NaAgCl2 in P2/m, neutral Ag vacancy (site 2 of 2), 24-atom cell, from the pure elements by PET-OMat-S (machine-learned potential) -> formation energy E$_{f}$ 0.7 eV
tetragonal ordered Hf$_{0.2}$Zr$_{0.8}$N in I4/m, No. 87, neutral Zr vacancy, 30 atoms per supercell, pure elements as reference by DFT-r2SCAN -> formation energy E$_{f}$ 2.2 eV
monoclinic silicon(IV) oxide in C2, No. 5, neutral Si vacancy (site 1 of 3), 24-atom supercell, O-rich conditions by WC (remark: doubtful: it includes the strain energy of another functional's geometry) -> formation energy E$_{f}$ 5.9 eV
tetragonal lutetium dihydride in I4/mmm, No. 139, neutral H self-interstitial, 24-atom supercell at -2% equibiaxial strain parallel to (001), H-rich growth conditions by optB88-vdW (remark: doubtful: it includes the strain energy of another functional's geometry) -> formation energy E$_{f}$ -0.2 eV